Calculated properties

YTi3N4 [Pm-3m] was studied in PET-OMat-S (machine-learned potential), where its average volume per atom equals 10.9 Å³ per atom. Within DFT-PBEsol, Al2GaIn3Sb6 [Cm, no. 8] (-2.4% [100] uniaxial strain) is found to have an E_strained − E_unstrained of 4.347 meV atom⁻¹ and a uniaxial stress (tension positive) of -1.798 GPa.